First-principles data

Mn solute at the fcc Rh Σ3 (112)[1-10] STGB, substituting for Rh, 5.65 solute atoms per nm² / GGA-PBEsol (remark: the solute's site lies off the boundary plane) / Mn solute magnetic moment: 2.96 Bohr magnetons
Mn replacing Co at the Σ = 5 (310)[001] symmetrical tilt grain boundary in C1 (fluorite) CoSi₂, 1.12 solute atoms per nm² / GGA-PBEsol (remark: a lower structure may exist) / Mn solute magnetic moment: 2.46 Bohr magnetons